CsCl-type VRu, biaxially strained by -1% in the (111) plane
functional: rSCAN
electronic density of states near the Fermi level (within about 0.2 eV): 1.528 states/eV per atom
mean Fermi speed: 3.185 10⁵ m/s
energy difference ΔE with respect to the unstrained lattice: 3.579 meV atom⁻¹
mean in-plane normal stress in the tension-positive convention: -4.150 GPa

CaPt3B (P-6m2)
functional: r2SCAN meta-GGA
heat of formation: -0.80 eV atom⁻¹

lanthanum nickel palladium arsenide LaNiPdAs2 (No. 22)
functional: PBEsol+DMFT
largest long-lived d-shell local moment in the paramagnetic state: 0.059 μB
largest instantaneous d-electron local moment: 0.975 μB
mass enhancement factor: 1.198

gallium aluminum arsenide GaAl2As3 (No. 31)
functional: GGA-PBEsol
remark: without LO-TO splitting
ω_max(Γ): 373 cm⁻¹

NbCrN (P4/nmm)
functional: HSE06 hybrid DFT
electronic density of states near the Fermi level (within about 0.2 eV): 0.300 states/eV per atom

NaAgCdSnO4 (I-4)
functional: HSE06 hybrid DFT
remark: without LO-TO splitting
ω_max(Γ): 664 cm⁻¹

SnGeHfO6 (No. 149)
functional: GW (G0W0@PBEsol)
calculated electronic band gap: 3.50 eV

L10 VIr, sheared by +5.4% between the [110] and [001] axes
functional: PBEsol+D3(BJ)-ATM
electronic density of states near the Fermi level (within about 0.2 eV): 1.055 states/eV per atom
mean Fermi speed: 4.565 10⁵ m/s
energy difference ΔE with respect to the unstrained lattice: 21.50 meV atom⁻¹
tangential stress: 9.631 GPa

ZnCd4S2Se3 (No. 160), biaxially strained by +1% in the (0001) plane
functional: DD-r²SCANH
calculated minimum direct band gap: 1.964 eV

CSi3Ge4 (No. 156)
functional: PBEsol+SOC
remark: doubtful: it includes the strain energy of another functional's geometry
heat of formation: 0.29 eV atom⁻¹

beta-ZrSi (Cmcm), +1.2% uniaxial strain along [010]
functional: DFT-LDA
electronic density of states near the Fermi level (within about 0.2 eV): 0.293 states/eV per atom
mean Fermi speed: 4.870 10⁵ m/s

strontium lanthanum platinum phosphide SrLaPt2P2 (No. 164)
functional: WC
electronic density of states near the Fermi level (within about 0.2 eV): 0.226 states/eV per atom